Simulation summary

| crystal | space group | method | remark | lowest optical phonon frequency at Γ (imaginary shown as negative) [1/cm] |
|---|---|---|---|---|
| NbMoS$_2$Se$_2$ | No. 8 | rVV10 | - | 111.8 |
| Pd$_7$Au$_5$ | No. 12 | PBEsol | - | 47.08 |
| HfTi$_2$C$_2$ | No. 166 | SevenNet-l3i5 (machine-learned potential) | - | 156.9 |
| HfSn$_2$S$_4$Se$_2$ | No. 12 | rVV10 | - | 23.38 |
| Mg2Cd3S2Se3 | Cm | MACE-MPA-0+D3(BJ) (machine-learned potential) | - | 28.03 |
| Cd$_3$ZnS$_3$Te | No. 8 | PBEsol | - | 30.18 |
| Mo$_2$CrRuN$_4$ | No. 164 | MACE-MPA-0 (machine-learned potential) | - | 79.31 |
| CuGeO$_3$ (copper metagermanate) | No. 12 | MACE-MPA-0+D3(BJ) (machine-learned potential) | not the ground state | 89.21 |